According to HSE, MgNb2B6 (P6/mmm) has a C33 of 486.1 GPa, a C44 of 243.9 GPa, a Poisson's ratio from the Hill-averaged bulk and shear moduli of 0.137, a polycrystalline longitudinal sound velocity of 10.30 km/s, a polycrystalline transverse sound velocity of 6.679 km/s and a θ_D from elastic constants of 1046 K.

At the GGA-PBEsol level, ScAlSi (I4/mmm) shows a C33 of 239.2 GPa, a C44 of 39.08 GPa, an intraband plasma frequency ω_p (isotropic average) of 4.276 eV, an in-plane Drude plasma frequency of 4.337 eV, an unscreened plasma frequency along c of 4.150 eV and an orientation-averaged ρλ product of 14.45 10⁻¹⁶ Ω m².

According to GGA-PBEsol, ordered AlAs0.8Sb0.2 (I-4m2) has a C33 of 99.58 GPa, a C44 of 46.80 GPa, a Poisson's ratio from the Hill-averaged bulk and shear moduli of 0.271, an empirically estimated Vickers hardness of 5.526 GPa, a polycrystalline longitudinal sound velocity of 5.518 km/s and a polycrystalline transverse sound velocity of 3.091 km/s.

According to GGA-PBEsol, MgBe2As2 (P-3m1) has a C33 of 158.0 GPa, a C44 of 30.09 GPa, a Poisson's ratio from the Hill-averaged bulk and shear moduli of 0.254, a polycrystalline longitudinal sound velocity of 5.956 km/s, a polycrystalline transverse sound velocity of 3.421 km/s and a θ_D from elastic constants of 451.4 K.

According to GGA-PBEsol, Al4P2AsSb (I-4) has a C33 of 107.7 GPa, a C44 of 50.84 GPa, a highest Γ-point phonon frequency of the simulation cell of 419.9 1/cm, a Poisson's ratio from the Hill-averaged bulk and shear moduli of 0.274, an empirically estimated Vickers hardness of 5.907 GPa and a polycrystalline longitudinal sound velocity of 6.154 km/s.

At the LDA level, Na3GaI4 (I4/mmm) shows a C33 of 49.69 GPa, a C44 of 6.33 GPa, a Poisson's ratio from the Hill-averaged bulk and shear moduli of 0.291, a polycrystalline longitudinal sound velocity of 2.887 km/s, a polycrystalline transverse sound velocity of 1.568 km/s and a θ_D from elastic constants of 165.8 K.

According to GGA-PBEsol, ordered Sr0.5Ca1.5Zn (P4mm) has a C33 of 35.43 GPa, a C44 of 16.20 GPa, a Poisson's ratio from the Hill-averaged bulk and shear moduli of 0.234, a polycrystalline longitudinal sound velocity of 3.871 km/s, a polycrystalline transverse sound velocity of 2.282 km/s and a θ_D from elastic constants of 241.1 K.

According to GGA-PBEsol, SrRuP (P4/nmm) has a C33 of 35.76 GPa, a C44 of 16.77 GPa, an intraband plasma frequency ω_p (isotropic average) of 2.790 eV, an in-plane Drude plasma frequency of 2.941 eV, an unscreened plasma frequency along c of 2.460 eV and an orientation-averaged ρλ product of 21.58 10⁻¹⁶ Ω m².